Computed values

| formula | system | theory | remark | result |
|---|---|---|---|---|
| the aqueous cleavage of the Si-F bond of Si(OSiH3)3-F (a cluster model of fluorinated SiO2) by water (helped by NH4⁺) | 3 further explicit waters, etchant at 1 mol/L, an alternative to the lowest path found, associative path | LC-ωPBE-D3(BJ)/SMD//B3LYP-D4 | this method missed its lab check | Δ‡G at 25 °C (greatest increase from the reactants or any preceding local minimum) 84.1 kJ mol⁻¹ |
| gaseous AuCl(C2H4)⁻ | doublet, anion of: chloro(ethylene)gold | ωB97X-D3(BJ) | - | Au–Cl interatomic distance 2.357 angstrom; shortest distance from the central gold atom to a ligand carbon atom 2.083 angstrom; center-to-ligand d<sub>max</sub>(Au–C) 2.883 angstrom; C2H4-Au-Cl angle 162 degrees |